First-principles data

gaseous W(N2)⁻, quartet, anion of: (dinitrogen)tungsten by ωB97X-D3(BJ) (remark: a ground state's spin is unsure) -> q_Hirshfeld(W) -0.53 e, Hirshfeld charge on the dinitrogen ligand -0.47 e, Hirshfeld ρs(W) 3.26, Hirshfeld spin population on the dinitrogen ligand -0.26
aluminium nitride, Hf substitutional on Al, growth conditions chosen to minimise the dopant's formation energy, chemical potentials of -2.24 eV (Hf) and -1.66 eV (Al) referenced to the elements by r2SCAN with HSE06 band edges (remark: not checked against measurements) -> defect formation energy at the valence band maximum (q = +1) -1.64 eV, defect formation energy at the valence band maximum (q = -1) 9.07 eV, defect formation energy at the valence band maximum (q = -2) 14.73 eV, formation energy ΔEf with the Fermi level at the center of the bandgap 1.15 eV
pair of neutral Ni and Ge atoms in vacuum, state: lowest found, energy reference: free atoms by scalar-relativistic MP2 (remark: not checked against measurements) -> E_int at R = 0.25 Å 9280.3 eV, E_int at R = 0.7 Å 452.8 eV, E_int at R = 0.8 Å 268.3 eV, E_int at R = 0.9 Å 161.1 eV, E_int at R = 1.1 Å 54.78 eV, E_int at R = 1.2 Å 31.60 eV
the reaction TiNI2* + H* → TiNI* + HI* on N/Ti-terminated TiN(100) by harmonic transition-state theory on rev-vdW-DF2 (remark: this method missed its lab check on barriers; a lower minimum than the products' lies just after the saddle; only an estimate, as no saddle converged) -> log10(k_rev/s⁻¹) at 300 °C, per site at unit coverages 13.1